| compound | space group | case | theory | remark | result |
|---|---|---|---|---|---|
| antipolar orthorhombic (Pbca) ZrO2 with Ba on 6.25% of the cation sites and compensating vacancies on 3.12% of the O sites | - | clamped to the polar phase's (111) plane at +2% biaxial strain, in its own lowest orientation, one quasi-random Zr30Ba2O62 cell | PBEsol | not checked against measurements | shortest edge of the pseudocubic cell 5.067 Å; middle edge of the pseudocubic cell 5.179 Å; longest edge of the pseudocubic cell 5.336 Å |
| model 4 of SiO2 on polar 4H-SiC surfaces | - | C atom (bonded to 1 P at 1.80 Å and 3 Si at 1.90 to 1.96 Å; bonded to the added P; 1.3 Å into the 4H-SiC from the interface at the Si face (0001) of 4H-SiC) at a C dangling bond (backed by three C, a C on a Si site of the top layer) with P in place of the C (charge +1; spin moment 1 μB; 0.8 Å into the 4H-SiC from the interface at the Si face (0001) of 4H-SiC) in a stack | HSE06 ΔSCF | atoms' shifts narrowly missed their lab check; one small model of the interface; the mean of any spin-split line | core-level C 1s binding-energy shift (relative to the mean line inside the 4H-SiC without the defect) 1.46 eV |
| tetragonal IrO2 (iridium oxide) | P4_2/mnm, No. 136 | Rh-for-Ir substitution (Rh_{Ir}), element-rich limits at μi = μi(pure element) or where a vacancy formation energy reaches zero, other compounds neglected | PBEsol on r2SCAN geometries | not checked against measurements | solution energy (Ir-rich, Rh from bulk Rh) -0.21 eV; solution energy (O-rich, Rh from bulk Rh) -2.86 eV |
| dissociative ionization of gaseous TaF4(NH2) by electron impact to give TaF4 + NH2⁺ + 2 e⁻ | - | - | CCSD(T)//ωB97X-D3(BJ) | not checked against measurements | thermochemical threshold energy at 0 K 15.35 eV |